Calculated properties

compound  system  method  remark  ΔEf w.r.t. 0.25 BaTiO3 + 0.75 NdAlO3 (both perovskite) [meV per formula unit]
perovskite (BaTiO3)_8 containing 6 Ba-site Nd and 6 Ti-site Al  single quasirandom configuration, fully relaxed at zero pressure  r²SCAN+rVV10  not checked against measurements  173.1